First-principles data

crystal & system & theory & remark & result \\
\hline
COH* on Rh(111) & - & rev-vdW-DF2 & this method missed its lab check & formation energy taking CH4(g), H2O(g) and H2(g) as reference states 0.84 eV \\
H at an interstitial site in amorphous In-Ga-Zn oxide (In:Ga:Zn = 1:4:1 at. ratio) & average over sites, Fermi energy at the conduction band bottom, with respect to ½H2 & HSE06 hybrid DFT & a learned potential made the glass; not checked against measurements & E^f (q = +1) -0.29 eV; q = -1 formation energy (hydride-only data for q = -1) 0.85 eV \\
interstitial Cl in amorphous In-Ga oxide (In:Ga = 1:2) & at a site where it rests at charge -1 as a chloride ion, with Cl bonded to Ga at 2.47 Å, In at 2.50 Å, Fermi level at the conduction band minimum, against ½Cl2 & HSE06 hybrid DFT & a learned potential made the glass; not checked against measurements; one site in one model & E^f (q = -1) -0.36 eV \\
N(CH3)2 adsorbed on the Hf/N termination of HfN(100) & - & optB88-vdW//rev-vdW-DF2 & the same calculation in rev-vdW-DF2 missed its lab check; the program warned about an electronic state & formation energy taking CH4(g), NH3(g) and H2(g) as reference states 0.42 eV \\
CCCCC adsorbed on Si-terminated CoSi2(111) & - & RPBE//rev-vdW-DF2 & the same calculation in rev-vdW-DF2 missed its lab check; the surface itself rearranges & reaction energy of formation from gaseous CH4 and gaseous H2 11.00 eV \\
CH3CH2CH adsorbed on Mo(321) & - & RPBE//rev-vdW-DF2 & the same calculation in rev-vdW-DF2 missed its lab check & reaction energy of formation from gaseous CH4 and gaseous H2 2.49 eV \\
SiI on Si-terminated C54 TiSi2(111) with 17.6 preadsorbed Si atoms per nm² & 1.36 nm² surface supercell & optB88-vdW//rev-vdW-DF2 & the same calculation in rev-vdW-DF2 missed its lab check on clean surfaces; the surface itself rearranges; the layer rearranges into a lower form than its reference; the layer has a lower arrangement that the search missed; the search may have missed a lower arrangement of the layer & formation energy taking SiH4(g), HI(g) and H2(g) as reference states -2.06 eV; weakening of adsorption relative to the clean surface (positive if weaker) -1.08 eV \\
CH2C(C)CH2* on Ru(10-15) & - & rev-vdW-DF2 & this method missed its lab check & reaction energy of formation from gaseous CH4 and gaseous H2 2.10 eV \\